Computed values

Calculations on a short-circuited metal-insulator-metal stack (metal: W(110), insulator: wurtzite Al0.67Sc0.33N(0001)) (monodomain layer 6 cation planes thick, lower-fraction cation ordered into zigzag chains, abrupt junctions, bcc W strained to be commensurate with the layer) with PBEsol with a finer k-mesh on r2SCAN+rVV10 geometries (remark: the same calculation in HSE06 missed its lab check; the film is so thin that its interfaces distort its middle) yield an electron barrier Φe at the interface with negative bound polarization charge of 0.67 eV, a conduction-band offset from the electrode Fermi level (P toward the interface) of 1.22 eV, a depth of the valence-band maximum below the electrode Fermi level (P away from the interface) of 2.16 eV and a hole barrier height for polarization directed toward the interface of 1.60 eV.
Calculations on a Sc_C center in diamond (C) (1E20 defects/cc, defect charge +1, free-carrier scattering off) with HSE06 (partly with r2SCAN force constants) + T-matrix and Boltzmann transport (remark: the same calculation in r2SCAN missed its lab check on dopants that give free carriers; rough, as its electronic state depends on the k-points) yield a reduction in lattice thermal conductivity at room temperature of 80 % and an excess thermal resistivity at room temperature of 1.5 m K/kW.
With r2SCAN+rVV10//rev-vdW-DF2, we obtain for the decomposition of surface-bound CHCHCCHCH to surface-bound CHCHCCHC and hydrogen adatom on Ni(111) (remark: not checked against measurements) a surface reaction energy ΔE, each adsorbate in its own cell of 0.14 eV.
Calculations on acetylacetone (enol) adsorbed on hydroxylated monoclinic HfO2(-111), with 2.3 terminal OH, 2.3 bridging OH and 2.3 H2O per nm² (coverage 0.76 per nm², intact) with HSE06-D3//r2SCAN+rVV10 (remark: not checked against measurements; at best metastable, as a reacted form is lower in r2SCAN+rVV10) yield a ΔE_ads (negative means binding) of -1.23 eV.
Calculations on clean monoclinic ZrO2(-111) substrate after Mo(CO)6 adsorption (not dissociated, surface concentration 0.75E14 cm-2) with r2SCAN+rVV10 yield a shortest O-Zr bond length between adsorbate and surface of 2.20 angstrom, a shortest C-O bond length between adsorbate and surface of 1.32 angstrom, a largest change in Mo–C bond distance upon adsorption of 0.164 angstrom and a largest change in C–O bond distance upon adsorption of 0.133 angstrom.
Calculations on the reaction Zn (adatom) + Al (top layer) → Zn (top layer) + Al (adatom) (incorporation of an adatom) on clean AlN(11-20) surface (cell cross-section 1.07 nm² parallel to the surface) with rev-vdW-DF2//r2SCAN+rVV10 (remark: not checked against measurements) yield an E_inc (negative = favorable) of 1.90 eV.
Calculations on an Al atom inserted into amorphous Na2Si2O5 (charge 0 e, most stable site in each amorphous cell, cell-averaged) with DD-PBE0 on r2SCAN geometries (remark: not checked against measurements; a learned potential made the glass; charge or spin leaves the guest in some cells) yield a solution energy relative to a free aluminum atom of -2.74 eV.
With HSE06 on r2SCAN geometries, we obtain for an O atom (bonded to 1 In and 2 Ga; 2.39 Å from the defect) at interstitial H (charge -1; as a hydroxyl; nearest metals Ga at 2.4 Å, Ga at 2.4 Å, In at 2.5 Å, In at 2.6 Å and Ga at 3.0 Å) in a-InGaO (In:Ga = 1:5) (remark: such values missed their lab check; a learned potential made the glass; metals trap two of the electrons, and in HSE06 such forms are almost never as stable as charge +1) a NQCC C_Q for ¹⁷O of 6.63 MHz.
With LAK + Boltzmann transport, we obtain for hcp Ru(10-12) with a flat, clean surface (cut with its top layer 0.53 Å above the next, primitive surface cell) (remark: the same calculation in r2SCAN missed its lab check) a diffusivity of surface scattering, 1 - p (0 if perfectly specular) of 0.772, a ⟨Δρ·d⟩ per surface, average over current directions, thick film of 7.66 μΩ cm nm, a resistivity increase due to surface scattering times film thickness, per surface, for thick films carrying current along [1-210] of 3.89 μΩ cm nm, a resistivity increase due to surface scattering times film thickness, per surface, for thick films carrying current along [10-1-1] of 11.43 μΩ cm nm, a diffuse scattering fraction 1 - p before relaxation (0 for specular scattering) of 0.725 and a slope of film resistivity versus inverse thickness per surface, thick-film limit, if surface scattering were fully diffuse of 9.92 μΩ cm nm.
With transition-state theory on r2SCAN+rVV10, we obtain for the reaction O-[C3H9Si]* + MoCl5 → O-MoCl4* + [C3H9Si]Cl at a full inhibitor layer of (dimethylamino)trimethylsilane (bound by SiMe3(NMe2) + H* → SiC3H9* + C2H7N; 2.7 per nm²) on amorphous Al2O3 with 7.2×10¹⁴ OH/cm² (supercell area 1.11 nm², p_gas = 10 Pa) (remark: not checked against measurements; one patch of a glass that a learned potential made; the slab has a lower form; with estimated vibrations) a log10(A / s⁻¹) for the reaction from the adsorbed state at 400 °C of 11.0 and a log10 of the surface reaction rate constant relative to the adsorbed state, k in s⁻¹, T = 400 °C of 0.4.
With r2SCAN+rVV10, we obtain for layered hexagonal phase of Al0.75Sc0.25N with a lanthanum cation fraction of 8.33%, constrained to stay flat (epitaxially strained to the (0001) plane of the wurtzite phase at +3% biaxial strain, single Al32Sc12La4N48 SQS) (remark: not checked against measurements) a unit-cell parameter a of 3.391 angstrom and a cell length c of 4.525 angstrom.
Calculations on F⁻-induced Si–Si bond scission in the silicon model cluster Si(SiH3)2(OH)–SiH3 in water (3 added explicit waters, c(etchant) = 1 mol/L, along the associative path) with ωB97M-V/C-PCM//B3LYP-D4 (remark: this method missed its lab check; the change with temperature is unreliable) yield a lg(k/s⁻¹) per bond from Eyring theory at 80 °C and c(etchant) = 1 mol/L of 2.6.